Simulation summary

| Compound | Case | Theory | Remark | Result |
|---|---|---|---|---|
| hydrogen interstitial defect in a-In-Ga-O, In/Ga = 1/2 | realization no. 6 of the 180-atom cell, electron chemical potential at the CBM, atomic reference ½H₂ | HSE06 (relaxed in HSE06) | a learned potential made the glass; not checked against measurements | minimum formation energy among the sites for charge +1 -0.71 eV; formation energy at the most stable site in charge state -1 (hydride only at charge -1) 0.45 eV; most-stable-site formation energy (charge -1, OH plus two adjacent trapped electrons) -0.01 eV |
| interstitial H in amorphous In-Ga-Zn oxide (In:Ga:Zn = 2:1:1) | 171-atom sample no. 6, Fermi level at the conduction band minimum, against ½H2 | DFT-r2SCAN | a learned potential made the glass; not checked against measurements | minimum formation energy among the sites for charge +1 -1.25 eV; formation energy at the most stable site in charge state -1 (hydride only at charge -1) 1.15 eV |
| hydrogen interstitial defect in a-Ga-Zn-O, Ga/Zn = 2/1 | realization no. 4 of the 168-atom cell, electron chemical potential at the CBM, atomic reference ½H₂ | HSE06 (relaxed in HSE06) | a learned potential made the glass; not checked against measurements | minimum formation energy among the sites for charge +1 -0.48 eV; formation energy at the most stable site in charge state -1 (hydride only at charge -1) 0.03 eV |
| V_O in a-In-Ga-O (In:Ga = 2:1) | realization no. 3 of the 180-atom cell, electron chemical potential at the CBM, atomic reference ½O₂ | HSE06 (relaxed in HSE06) | a learned potential made the glass; not checked against measurements | minimum formation energy among the sites for charge +2 1.17 eV; minimum formation energy among the sites for charge 0 1.85 eV |
| an O vacancy in amorphous InGaZnO4 (cooled at 3 K/ps) | 168-atom sample no. 1, Fermi level at the conduction band minimum, against ½O2 | HISS | a learned potential made the glass; not checked against measurements | minimum formation energy among the sites for charge 0 3.02 eV |
| V_O in a-In-Zn-O (In:Zn = 1:1) | realization no. 6 of the 162-atom cell, electron chemical potential at the CBM, atomic reference ½O₂ | DFT-r2SCAN | a learned potential made the glass; not checked against measurements; the neutral vacancy may ionise in a larger cell | minimum formation energy among the sites for charge 0 2.49 eV |
| O-site vacancy in amorphous quaternary In–Ga–Zn–O, In:Ga:Zn = 5:1:6 | realization no. 2 of the 162-atom cell, electron chemical potential at the CBM, atomic reference ½O₂ | DFT-HSE06 | a learned potential made the glass; not checked against measurements; corrected for the glass's own relaxation | minimum formation energy among the sites for charge +2 1.45 eV |
| H interstitial in amorphous In-Ga-Zn-O (In:Ga:Zn = 2:2:1) | realization no. 5 of the 168-atom cell, electron chemical potential at the CBM, atomic reference ½H₂ | HSE06 (relaxed in HSE06) | a learned potential made the glass; not checked against measurements; includes a lasting rearrangement of the glass | most-stable-site formation energy (charge -1, OH plus two adjacent trapped electrons) 0.07 eV |
| V_O in a-In-Ga-O (In:Ga = 1:5) | realization no. 6 of the 180-atom cell, electron chemical potential at the CBM, atomic reference ½O₂ | DFT-r2SCAN | a learned potential made the glass; not checked against measurements; corrected for the glass's own relaxation | minimum formation energy among the sites for charge +2 2.45 eV |
| H interstitial in amorphous In-Ga-Zn-O (In:Ga:Zn = 2:1:3) | realization no. 2 of the 162-atom cell, electron chemical potential at the CBM, atomic reference ½H₂ | DD-PBE0 | a learned potential made the glass; not checked against measurements; includes a lasting rearrangement of the glass | most-stable-site formation energy (charge -1, OH plus two adjacent trapped electrons) -0.27 eV |
| interstitial H in amorphous In-Ga oxide (In:Ga = 1:1) | 180-atom sample no. 1, Fermi level at the conduction band minimum, against ½H2 | DFT-r2SCAN | a learned potential made the glass; not checked against measurements; includes a lasting rearrangement of the glass | most-stable-site formation energy (charge -1, OH plus two adjacent trapped electrons) 0.51 eV |
| O-site vacancy in amorphous quaternary In–Ga–Zn–O, In:Ga:Zn = 1:3:6 | realization no. 8 of the 154-atom cell, electron chemical potential at the CBM, atomic reference ½O₂ | HISS | a learned potential made the glass; not checked against measurements | minimum formation energy among the sites for charge +2 3.72 eV; minimum formation energy among the sites for charge 0 2.98 eV |
| O-site vacancy in amorphous quaternary In–Ga–Zn–O, In:Ga:Zn = 3:1:1 | realization no. 6 of the 168-atom cell, electron chemical potential at the CBM, atomic reference ½O₂ | DFT-HSE06 | a learned potential made the glass; not checked against measurements | minimum formation energy among the sites for charge +2 1.56 eV; minimum formation energy among the sites for charge 0 2.29 eV |
| an O vacancy in amorphous In-Ga-Zn oxide (In:Ga:Zn = 10:1:1) | 177-atom sample no. 6, Fermi level at the conduction band minimum, against ½O2 | HISS | a learned potential made the glass; not checked against measurements; corrected for the glass's own relaxation | minimum formation energy among the sites for charge +2 1.86 eV; minimum formation energy among the sites for charge 0 2.32 eV |
| O-site vacancy in amorphous quaternary In–Ga–Zn–O, In:Ga:Zn = 4:1:1 | realization no. 2 of the 174-atom cell, electron chemical potential at the CBM, atomic reference ½O₂ | HSE06 (relaxed in HSE06) | a learned potential made the glass; not checked against measurements; corrected for the glass's own relaxation | minimum formation energy among the sites for charge +2 1.84 eV |
| O-site vacancy in amorphous quaternary In–Ga–Zn–O, In:Ga:Zn = 1:3:2 | realization no. 3 of the 168-atom cell, electron chemical potential at the CBM, atomic reference ½O₂ | DFT-r2SCAN | a learned potential made the glass; not checked against measurements | minimum formation energy among the sites for charge +2 2.55 eV; minimum formation energy among the sites for charge 0 2.55 eV |
| O-site vacancy in amorphous quaternary In–Ga–Zn–O, In:Ga:Zn = 3:1:2 | realization no. 5 of the 168-atom cell, electron chemical potential at the CBM, atomic reference ½O₂ | DFT-HSE06 | a learned potential made the glass; not checked against measurements | minimum formation energy among the sites for charge +2 1.90 eV; minimum formation energy among the sites for charge 0 2.40 eV |
| hydrogen interstitial defect in a-In-Zn-O, In/Zn = 1/2 | realization no. 7 of the 156-atom cell, electron chemical potential at the CBM, atomic reference ½H₂ | HSE06 (relaxed in HSE06) | a learned potential made the glass; not checked against measurements | formation energy at the most stable site in charge state -1 (hydride only at charge -1) 0.79 eV |
| H interstitial in amorphous In-Ga-Zn-O (In:Ga:Zn = 1:1:2) | realization no. 1 of the 162-atom cell, electron chemical potential at the CBM, atomic reference ½H₂ | DD-PBE0 | a learned potential made the glass; not checked against measurements | minimum formation energy among the sites for charge +1 -0.41 eV; formation energy at the most stable site in charge state -1 (hydride only at charge -1) 0.20 eV |
| amorphous Ga₂O₃ containing an H_i defect | realization no. 8 of the 180-atom cell, electron chemical potential at the CBM, atomic reference ½H₂ | DD-PBE0 | a learned potential made the glass; not checked against measurements | minimum formation energy among the sites for charge +1 0.55 eV; formation energy at the most stable site in charge state -1 (hydride only at charge -1) -0.30 eV |
| an O vacancy in amorphous In-Zn oxide (In:Zn = 2:1) | 168-atom sample no. 7, Fermi level at the conduction band minimum, against ½O2 | HSE06 (relaxed in HSE06) | a learned potential made the glass; not checked against measurements | minimum formation energy among the sites for charge +2 1.52 eV; minimum formation energy among the sites for charge 0 2.25 eV |
| hydrogen interstitial defect in a-In-Zn-O, In/Zn = 1/3 | realization no. 6 of the 153-atom cell, electron chemical potential at the CBM, atomic reference ½H₂ | DFT-HSE06 | a learned potential made the glass; not checked against measurements | minimum formation energy among the sites for charge +1 -1.49 eV; formation energy at the most stable site in charge state -1 (hydride only at charge -1) 1.04 eV |
| hydrogen interstitial defect in a-In-Zn-O, In/Zn = 5/1 | realization no. 6 of the 174-atom cell, electron chemical potential at the CBM, atomic reference ½H₂ | DD-PBE0 | a learned potential made the glass; not checked against measurements | minimum formation energy among the sites for charge +1 -1.35 eV; formation energy at the most stable site in charge state -1 (hydride only at charge -1) 0.69 eV |
| O-site vacancy in amorphous quaternary In–Ga–Zn–O, In:Ga:Zn = 5:1:3 | realization no. 3 of the 168-atom cell, electron chemical potential at the CBM, atomic reference ½O₂ | HSE06 (relaxed in HSE06) | a learned potential made the glass; not checked against measurements | minimum formation energy among the sites for charge +2 1.49 eV; minimum formation energy among the sites for charge 0 2.67 eV |